First-principles data

α-cristobalite SiO2(101) with 4.9 single silanols per nm², gain peak (mostly the O-H stretch of weakly hydrogen-bonded OH bonded to Si) in the infrared difference spectrum (after less before, reacting groups only, field normal to the surface, 20 cm-1 line width) of the step O-H* + Hf(OMe)4 → O-Hf(OMe)3* + MeOH, 1.6 nm² cell
functional: r²SCAN+rVV10
remark: such values missed their lab check in r2SCAN+rVV10; the product may have lower forms
harmonic wavenumber: 3741 1/cm

otherwise H-covered Si(110), band of the scissor of SiH2 bonded to Cl and Ge (one mode per cell) at the reacting site before the step SiH2Cl* → SiH* + HCl(g) (at two bonded surface atoms (Ge-SiH2Cl and Ge-H)), 1.3 nm² cell
functional: rev-vdW-DF2
harmonic wavenumber: 892 1/cm